DFT results

Hf2Ti4CN3 [C2] / PBEsol / formation energy: -1.49 eV/atom
TiTa2Mo intermetallic [Fm-3m] / PET-OMat-S (machine-learned potential) / formation energy: -0.04 eV/atom
potassium gold hydride (K2AuH5) [I4mm] / PBEsol+D3 / formation energy: -0.16 eV/atom
Ga6Se5S [P3m1] / PET-OMAD-S+D3(BJ) (machine-learned potential) / formation energy: -0.55 eV/atom
rubidium sodium oxide (RbNaO) [R-3m] / HSE06 / formation energy: -1.03 eV/atom
Sc2SbP [P6_3/mmc] / r2SCAN / formation energy: -1.40 eV/atom
scandium titanium carbide (Sc4TiC4) [I4/m] / MACE-MPA-0 (machine-learned potential) / formation energy: -0.50 eV/atom
gold indium antimonide (Au3InSb2) [I4/mmm] / r2SCAN / formation energy: -0.10 eV/atom
calcium mercury phosphide (Ca2HgP2) [I4/mmm] / LAK / formation energy: -0.84 eV/atom
GaAl2BSb4 [Pm] / r2SCAN / formation energy: -0.02 eV/atom
NbZn2 [I4/mmm] / rev-vdW-DF2 / formation energy: -0.09 eV/atom
Y3RuZn2 intermetallic [P4/mmm] / vdW-DF-cx / formation energy: -0.38 eV/atom